DFT results

Compound & Symmetry & System & Method & Remark & Result \\
\hline
Ruddlesden-Popper TiSr2O4 & I4/mmm, tetragonal & bands: hse06, direction: fastest, kelvin: 300, field: 300, length: 50, mass: 1.0 & ensemble Monte Carlo (on r²SCAN's valleys corrected by HSE06, with an input set by hand) & with an input chosen by hand, still rising where the simulation ends & maximum drift velocity of electrons 0.79 10⁷ cm/s \\
tetragonal SnLa2Te & I4_1/amd, tetragonal & temperature: 300 & r²SCAN & - & share of the heat-carrying phonons' scattering that is by four-phonon collisions in r2SCAN at 300 K 16.83 %; free path beyond which half of the heat is carried at 300 K by the Boltzmann equation in r2SCAN 54.1 nm \\
hexagonal ZrAsH & P-6m2, hexagonal & - & r²SCAN & - & formation energy -1.1 eV/atom \\
(010) orthorhombic ZnMg2Se2S surface & Cmc2_1, orthorhombic & - & r²SCAN & - & surface energy 0.5 J/m2 \\
monoclinic GaZn2AgTe4 & Cm, monoclinic & - & r²SCAN+rVV10 & - & volume 29 Å³/atom \\
trigonal MnLaSbO6 & P312, trigonal & - & r²SCAN & - & highest vibration at Γ, without the longitudinal shift 692 cm⁻¹; share of the strongest infrared line in the strength of all 42 %; strength of the strongest infrared line 3344 km/mol per formula unit; strength per volume of all the infrared lines 67.40 km/mol per Å³; frequency of the strongest infrared line 460 cm⁻¹ \\
chalcopyrite-type BeSiP2 & - & - & Boltzmann equation in r²SCAN & - & share of the lattice thermal conductivity that is tunnelling between modes at 300 K by the Boltzmann equation in r2SCAN 0.40 %; ratio of the best direction's lattice thermal conductivity to the worst's at 300 K by the Boltzmann equation in r2SCAN 1.06; lattice thermal conductivity in its worst direction at 300 K by the Boltzmann equation in r2SCAN 124.00 W/(m K); mean width of the phonons, as a share of their frequency, at 300 K by the Boltzmann equation in r2SCAN 0.24 %; mean lattice thermal conductivity at 300 K by the Boltzmann equation in r2SCAN 126.34 W/(m K) \\
Mg2VCl6 & C2/m & - & r²SCAN+U+rVV10 & - & magnetic moment 0.0 μB/atom \\